Simulation summary

Calculations on Sr2Ru2NiIrAs4 (C222) with PET-OMat-S (machine-learned potential) (remark: without LO-TO splitting) yield a maximum zone-center phonon frequency (no LO-TO splitting) of 262 1/cm.
With HSE06 hybrid DFT, we obtain for SnPd (#63) a calculated E_gap of 0.0 eV. When SnPd (B31, Pnma) is measured, the band gap is 0 eV (a metal, no gap).